First-principles data

GeAs in P6₃/mmc, No. 194; optB86b-vdW; mean atomic volume 24 A^3/atom
FeScTiS4 in Imma; r2SCAN; mean atomic volume 20 A^3/atom
AgSbCl in P-3m1, compare: mixture; LDA; V_LDA 26.59 A^3/atom; energy of formation ΔEf (DFT-LDA) -0.320 eV atom⁻¹
AgPbSeF in R3̄m, No. 166; HSE06; calculated minimum direct band gap 2.15 eV
AgPb₃ in Pm3̄m, No. 221; r2SCAN; mean atomic volume 28 A^3/atom
LaNiPt4 in P-6m2; r2SCAN; net magnetization 0.0 μB/atom
AlOBr in Pca2₁, No. 29; HSE06+D3; E_f -2.3 eV atom⁻¹
CaSc₃NiSi₅ in Pmmn, No. 59; r2SCAN; net magnetization 0.0 μB/atom